Q: What does GGA-PBEsol give for Co2SnGe (P21/c) (remark: without LO-TO splitting)?
A: The highest zone-center phonon is 316 cm⁻¹.

Task: estimate the GGA-PBEsol result for Ca₂Ge₃Pd₆ (P6̄2m, hexagonal) (remark: without LO-TO splitting).
Answer: highest zone-center phonon 245 cm⁻¹

Task: estimate the GGA-PBEsol result for CN₂Sc₆ (C2/m, monoclinic) (remark: without LO-TO splitting).
Answer: highest zone-center phonon 545 cm⁻¹

Q: What does PET-MAD-S 1.6 (machine-learned potential) give for GePdY₂ (P2₁/m, monoclinic) (remark: without LO-TO splitting)?
A: The highest zone-center phonon is 181 cm⁻¹.

Task: estimate the PET-MAD-S 1.6 (machine-learned potential) result for F₆Na₂Th (P3̄1m, trigonal) (remark: without LO-TO splitting).
Answer: highest zone-center phonon 501 cm⁻¹

Task: estimate the PET-OMAD-S+D3(BJ) (machine-learned potential) result for AuGaTe₂ (Ibam, orthorhombic) (remark: doubtful: it relaxed to a cell whose proportions differ from the given one's by over 8%; without LO-TO splitting).
Answer: highest zone-center phonon 232 cm⁻¹

Task: estimate the PET-OMAD-S (machine-learned potential) result for Ta₅W₂ (R3̄m, rhombohedral) (remark: without LO-TO splitting).
Answer: highest zone-center phonon 179 cm⁻¹

Task: estimate the PET-MAD-S 1.6 (machine-learned potential) result for F₃Li₂Rb (I4/mmm, tetragonal) (remark: without LO-TO splitting).
Answer: highest zone-center phonon 465 cm⁻¹

Task: estimate the GGA-PBEsol result for NbCoCuIn (F-43m) (remark: without LO-TO splitting).
Answer: highest zone-center phonon 202 cm⁻¹

Task: estimate the GGA-PBEsol result for BiNaRbTl (R3m, rhombohedral) (remark: without LO-TO splitting).
Answer: highest zone-center phonon 191 cm⁻¹

Task: estimate the MEAM (force field) result for Ni₄Pt₃ (R3̄m, rhombohedral) (remark: without LO-TO splitting).
Answer: highest zone-center phonon 298 cm⁻¹

Task: estimate the SevenNet-l3i5 (machine-learned potential) result for Mg3Y3RhPd2 (P-62m) (remark: without LO-TO splitting).
Answer: highest zone-center phonon 239 cm⁻¹

Q: What does GGA-PBEsol give for ScNiAlN (P4/nmm) (remark: without LO-TO splitting)?
A: The highest zone-center phonon is 690 cm⁻¹.

Q: What does PET-MAD-S 1.6 (machine-learned potential) give for Al₄LaNb₂ (I4/mmm, tetragonal) (remark: without LO-TO splitting)?
A: The highest zone-center phonon is 322 cm⁻¹.

Task: estimate the PET-MAD-S 1.6+D3(BJ) (machine-learned potential) result for GeSeTe₃Zr (Cmc2₁, orthorhombic) (remark: without LO-TO splitting).
Answer: highest zone-center phonon 236 cm⁻¹

Q: What does MACE-MPA-0 (machine-learned potential) give for NO₂Zr₆ (Pnnm, orthorhombic) (remark: without LO-TO splitting)?
A: The highest zone-center phonon is 446 cm⁻¹.